Simulation summary

Compound & Space group & Functional & Computed band gap [eV] \\
\hline
Zr2CN & Pmmn & HISS & 0.00 \\
Hf2MnAu & P4/mmm & TPSS & 0.00 \\